DFT results

Compound, Symmetry, System, Functional, Volume [A^3/atom]
Rb3Bi2As5, P41, -, r2SCAN+rVV10, 36.0
tungsten rhenium iridium boride WReIrB6, Ama2, -, r2SCAN, 9.2
lanthanum copper germanide La2CuGe3, P-6m2, -, r2SCAN, 22.9
magnesium titanium tin nitride Mg8TiSn7N16, R-3m, -, r2SCAN, 11.0
barium mercury antimonide Ba3Hg3Sb4, I-43d, -, r2SCAN, 32.5
yttrium niobium oxide YNbO3, P2_1, NSP calculation, r2SCAN+rVV10, 12.6
bismuth mercury tantalum fluoride Bi2Hg4TaF12, P1, -, r2SCAN+rVV10, 17.8
indium gallium nitride InGaN2, I-42d, -, r2SCAN, 13.3